Computed values

Compound & Space group & Method & Volume [Å³ per atom] \\
\hline
KBiHf2O6 & R3 & MACE-MPA-0 (machine-learned potential) & 14 \\
NbIrCo$_{2}$ & Amm2 & PET-OMat-S (machine-learned potential) & 13 \\